First-principles data

DFT-r2SCAN predicts that an ordered alloy with Pb on 1 of 16 Si sites in Si [No. 227] (F-43m Si15Pb cell, zero net charge, [111] tensile loading, transverse and shear stresses relaxed) has an interatomic distance for the most elongated Si–Si neighbor pair under 0% tensile strain of 2.397 Å, an interatomic distance for the most elongated Si–Si neighbor pair under 1% tensile strain of 2.414 Å, an interatomic distance for the most elongated Si–Si neighbor pair under 2.5% tensile strain of 2.442 Å, an interatomic distance for the most elongated Si–Si neighbor pair under 5% tensile strain of 2.494 Å, an interatomic distance for the most elongated Si–Si neighbor pair under 7.5% tensile strain of 2.553 Å and an interatomic distance for the most elongated Si–Si neighbor pair under 10% tensile strain of 2.621 Å.